Simulation summary

DFT-r2SCAN predicts that a Zn atom (bonded to 4 O; 3.95 Å from the defect) at an O vacancy holding one H (charge +1; as H on metal; the missing O was bonded to 2 In, 1 Ga and 1 Zn; nearest metals Zn at 2.1 Å, Ga at 2.2 Å, In at 2.6 Å, In at 2.7 Å and Ga at 3.3 Å) in amorphous InGaZnO4 of low density (4.75 g/cm³) (remark: such values missed their lab check; a learned potential made the glass) has a ⁶⁷Zn quadrupole coupling C_Q (eQV_zz/h) of 32.0 MHz and a η_Q of 0.18.